{"compound": "a-InGaZnO4 model prepared by cooling at 270 K/ps", "system": "Zn atom (bonded to 4 O; 2.48 Å from the defect) at interstitial H (charge -1; as a hydroxyl; nearest metals Zn at 2.4 Å, Zn at 2.5 Å, In at 2.7 Å, In at 2.8 Å and Ga at 3.2 Å)", "method": "r²SCAN", "remark": "such values missed their lab check; a learned potential made the glass; metals trap two of the electrons, and in HSE06 such forms are almost never as stable as charge +1", "⁶⁷Zn NMR quadrupolar coupling parameter C_Q [MHz]": -29.7, "quadrupolar asymmetry parameter ηQ": 0.49}
{"compound": "amorphous Si28B6P4O75 (BPSG, 3 B : 2 P : 14 Si)", "system": "reaction B-O + HCl → B-Cl + H-O of one molecule with one B-O bond, B–O scission at a site chosen as representative, 1.38 Å bond, target B bound to 3 O, leaving-group O shared by 1 B and 1 P with a bridging angle of 142°", "method": "PBE0-D3(BJ) on r²SCAN+rVV10 geometries", "remark": "the glass is a bond-switching model", "calculated Eg(Γ) before the molecule arrives [eV]": 7.81, "calculated band gap Eg of the simulation cell (Γ point, pre-reactive complex) [eV]": 7.81, "calculated HOMO–LUMO gap of the transition-state cell at Γ [eV]": 7.41, "calculated cell bandgap at the Γ point after the reaction [eV]": 7.70}
{"compound": "Ru adatom on free-standing 1H-WSe2 monolayer with a W monovacancy", "method": "r²SCAN+rVV10", "remark": "this method missed its lab check; the saddle is unconfirmed", "transition-state energy relative to the isolated atom, for passage through the sheet [eV]": -4.44, "ETS for penetration vs. bulk Ru [eV]": 2.23, "energy at the top of the pass-through path measured from the adatom state on the pristine monolayer [eV]": -2.27}
{"compound": "a-SiO2 (4.1 OH/nm²)", "system": "MoCl5 adsorbed on a full inhibitor layer of tris(dimethylamino)(methyl)silane (bound by SiMe(NMe2)3 + H* → SiC5H15N2* + C2H7N; 1.4 per nm²), less one molecule per cell,, 1.45 nm² periodic slab model", "method": "transition-state theory on HSE06-D3(BJ)//r²SCAN+rVV10", "remark": "not checked against measurements; one patch of a glass that a learned potential made; the slab has a lower form; with estimated vibrations", "Arrhenius activation energy of molecular desorption at 400 °C [eV]": 1.28, "log10 of the rate coefficient for molecular desorption in s⁻¹ at 250 °C": 6.0, "log10 of the rate coefficient for molecular desorption in s⁻¹ at 400 °C": 8.8, "log10 of the rate coefficient for molecular desorption in s⁻¹ at 550 °C": 10.5}
{"compound": "clean C54-TiSi2(001)", "system": "surface Si atom (bonded to 3 Ti, and to C and Co of the adsorbate; 0.2 Å above the adsorbate-free surface's top heavy atom) beside reacted CoCp(CO)2 (split into C5H5Co (on Si and Ti), CO (on Ti) and CO (on Si and Ti)), 0.64 nm⁻² coverage", "method": "PBEsol ΔSCF on r²SCAN+rVV10 geometries", "remark": "its lab check passed, but had no case like this; the thin slab distorts; the surface is metastable, as it has a lower form; other products may be lower", "Si 2p3/2 binding energy (referenced to the Fermi level, calibrated to one measured line) [eV]": 99.37, "Si 2p3/2 binding energy shift relative to the substrate peak [eV]": 0.21}
{"compound": "zinc-blende Si0.5Ge0.5", "system": "point defect N_Si, alloy with ordered site occupancy, spin-only moment 0 μ_B at charge state +1, 1 μ_B at charge state 0", "method": "DD-r²SCAN", "remark": "such values missed their lab check", "vertical emission energy for recombination of a conduction band electron with the defect in charge state +1 [eV]": 0.61, "vertical defect-to-conduction-band transition energy, initial charge 0 [eV]": 0.69, "vertical emission energy for radiative hole capture at charge state 0 [eV]": 0.41, "vertical optical ionization energy, hole to the valence band, initial charge state +1 [eV]": 0.49}
{"compound": "amorphous Al2O3 with 7.2 OH per nm²", "system": "reaction [C6H5S]* + MoO2Cl2 → Cl* + [C6H5S]MoO2Cl at a full inhibitor layer of benzenethiol (bound by PhSH + OH* → C6H5S* + H2O; 2.7 per nm²), 1.11 nm² cell", "method": "rev-vdW-DF2//r²SCAN+rVV10", "remark": "not checked against measurements; from a constrained structure, not a true saddle; one patch of a glass that a learned potential made; the slab has a lower form", "transition-state energy relative to the separated reactants [eV]": -0.78, "activation energy Ea referenced to the adsorbed state [eV]": 0.23}
{"compound": "gas-phase dissociation nBuSH → CH3CH2CH2CH2S + H", "system": "parent molecule: 1-butanethiol", "method": "CCSD(T)//ωB97X-D3(BJ)", "remark": "not checked against measurements", "bond strength (BDE, 0 K) [eV]": 3.67}
{"compound": "interstitial Rh in amorphous SiO2", "system": "mean of per-cell minimum-energy sites", "method": "r²SCAN+rVV10 on r²SCAN geometries", "remark": "not checked against measurements; a learned potential made the glass; inside a band", "(3+/2+) level relative to the valence band maximum [eV]": -1.07}
{"compound": "amorphous Ga-Zn oxide (Ga:Zn = 1:5)", "system": "Zn atom (bonded to 4 O at 1.92 to 2.00 Å), defect-free, quenched sample 2", "method": "r²SCAN", "remark": "such values missed their lab check; a learned potential made the glass", "⁶⁷Zn NMR quadrupolar coupling parameter C_Q [MHz]": 7.6, "quadrupolar asymmetry parameter ηQ": 0.47}
{"compound": "clean Ru(0001) surface after uptake of 5.3 Br atoms/nm²", "system": "removal of one surface atom as RuBr4(g), in-plane supercell area: 0.76 nm2", "method": "rev-vdW-DF2//r²SCAN+rVV10", "remark": "not checked against measurements; an upper bound", "minimum removal energy over the sites sampled, any ligands coming from the surface [eV]": 10.93}
{"compound": "clean Mo(110) surface", "system": "reaction Ru(EtCp)2 → C14H17Ru* + H* (by C-H scission; Ru(EtCp)2 = bis(ethylcyclopentadienyl)ruthenium) at a full inhibitor layer of ethanol (bound by EtOH → C2H5O* + ½ H2; 5.9 per nm²), 1.54 nm² periodic slab, gas held at 10 Pa", "method": "transition-state theory on optB88-vdW//r²SCAN+rVV10", "remark": "not checked against measurements; an unconfirmed saddle; assumes that the H is carried off; with estimated vibrations", "log10 of the net rate per site in s⁻¹ at 150 °C, ignoring competing reactions": -6.7, "log10 of the net rate per site in s⁻¹ at 250 °C, ignoring competing reactions": -5.7, "log10 of the net rate per site in s⁻¹ at 350 °C, ignoring competing reactions": -5.0}
{"compound": "interstitial N at the coincidence interface of C54 TiSi2(001) with Si-terminated 3C-SiC(111)", "system": "0.59 nm² per solute atom, 3:7 coincidence of surface unit cells, 10.7° in-plane rotation, strain in SiC of 1.6% and 1%, a-axis shortest and c-axis longest", "method": "r²SCAN", "remark": "this method missed its lab check; an idealized interface, with no sites tried inside the SiC", "effect of solute on work of separation, per solute atom, Rice-Wang (positive = cohesion-enhancing, negative = embrittling), TiSi2-side fracture surface carrying the solute [eV]": 0.32, "change in interfacial work of separation ΔW_sep per area, solute on the TiSi2 side after fracture [J/m^2]": 0.09}
{"compound": "an adatom of N on free-standing monolayer 2H-MoSe2", "method": "HSE", "remark": "the same atoms are lower as another defect; such values missed their lab check", "(+/0) level relative to the valence band maximum [eV]": 0.12, "(+/0) level's depth below the conduction band minimum [eV]": 1.85, "(+1/0) charge transition level relative to the vacuum level [eV]": -5.60, "(0/−) level relative to the valence band maximum [eV]": 1.58, "(0/−) level's depth below the conduction band minimum [eV]": 0.40, "(0/-1) charge transition level relative to the vacuum level [eV]": -4.15}
{"compound": "Al1 N1", "system": "Mg_Al–H_i pair, q = 0", "method": "r²SCAN", "remark": "such values missed their lab check", "initial-state ΔBE(N 1s) vs. defect-free crystal (single atom at r = 0.5 Å from defect center) [eV]": 1.31, "initial-state ΔBE(N 1s) vs. defect-free crystal (single atom at r = 2.9 Å from defect center) [eV]": -0.53, "initial-state N 1s core-level binding-energy shift relative to the perfect crystal, averaged over 2 atoms 3.0 Å from the defect center [eV]": -0.65, "initial-state N 1s core-level binding-energy shift relative to the perfect crystal, averaged over 2 atoms 3.2 Å from the defect center [eV]": 0.12, "initial-state ΔBE(N 1s) vs. defect-free crystal (single atom at r = 3.3 Å from defect center) [eV]": 0.22, "initial-state ΔBE(N 1s) vs. defect-free crystal (single atom at r = 3.4 Å from defect center) [eV]": 0.23}
{"compound": "wurtzite AlN with 33.3% La on the cation sublattice", "system": "stress-free, Al32La16N48 SQS supercell, one configuration", "method": "r²SCAN+rVV10", "volume per cation [Å^3]": 26.68, "c/a lattice parameter ratio": 1.599, "average internal parameter u": 0.3830}
{"compound": "an isolated pair of neutral Sc and I atoms", "system": "lowest electronic state found, relative to the separate atoms", "method": "scalar-relativistic r²SCAN", "remark": "not checked against measurements", "V(r = 0.6 Å) [eV]": 1058.7, "V(r = 0.7 Å) [eV]": 628.4, "V(r = 0.8 Å) [eV]": 399.8, "V(r = 0.9 Å) [eV]": 267.7, "V(r = 1 Å) [eV]": 183.3, "V(r = 1.1 Å) [eV]": 124.8}
{"compound": "L12 TiPt3", "system": "geometry optimized at the r²SCAN level", "method": "HSE06 + Boltzmann transport with a constant mean free path", "remark": "the same calculation in r2SCAN missed its lab check; the mean Hall coefficient's sign depends on the scattering that is assumed; may not be converged", "initial slope dρ_H/dB of the ordinary Hall resistivity at 295 K (negative if electron-like) [×10⁻¹⁰ m³/C]": -26.6}
{"compound": "cubic Ir", "space_group": "Fm-3m, #225", "system": "stretched along [100], otherwise unconstrained", "method": "r²SCAN", "transverse strain along [010] at 1% tensile strain [%]": -0.3, "transverse strain along [010] at 2.5% tensile strain [%]": -0.7, "transverse strain along [010] at 5% tensile strain [%]": -1.2, "transverse strain along [010] at 7.5% tensile strain [%]": -1.8, "transverse strain along [010] at 10% tensile strain [%]": -2.3}
{"compound": "adjacent Se vacancies on opposite sides of the layer in free-standing monolayer 1T-PtSe2", "method": "HSE", "remark": "may be a broken-symmetry spin state; such sites, shapes and spins missed their lab check", "net spin polarization N_↑ − N_↓ in the 0 charge state [μ_B]": 0.0}
{"compound": "the reaction MoOCl4* → MoCl4* + O* on Si-terminated Mo5Si3(110)", "method": "rev-vdW-DF2", "remark": "this method puts whole depositions too far uphill; a bond is so stretched that an adsorbate may be little more than its pieces", "reaction energy E_rxn, non-interacting separate adsorbates [eV]": -1.01}
{"compound": "Zr(NMe2)4 adsorbed on TiN(111), with a full layer of O in the places of the next N, and H on one O in three", "system": "non-dissociative adsorption, θ = 0.62 nm⁻²", "method": "r²SCAN+rVV10", "remark": "an idealized termination; at best metastable, as a reacted form is lower in r2SCAN+rVV10", "closest-contact distance between adsorbate H and surface Ti atoms not bonded to each other [Å]": 3.23, "largest Δd(Zr-N) on adsorption [Å]": 0.019, "largest Δd(C-H) on adsorption [Å]": 0.011}
{"compound": "reaction Al(Me-amd)(CH3)* → Al(CH3)* + Me-amd* on Rh(111)", "system": "Me-amd: N,N'-dimethylacetamidinate", "method": "harmonic transition-state theory on RPBE//rev-vdW-DF2", "log10(k1/s⁻¹), forward step, T = 200 °C": 11.6, "log10(k1/s⁻¹), forward step, T = 300 °C": 12.0, "log10(k1/s⁻¹), forward step, T = 400 °C": 12.3, "log10 kb (s⁻¹ per site, unit coverages) at 300 °C": 9.1}
{"compound": "Cu", "space_group": "Fm-3m", "system": "in biaxial tension in (111), equal strains in the plane, free along its normal", "method": "r²SCAN", "small-strain biaxial modulus [GPa]": 314}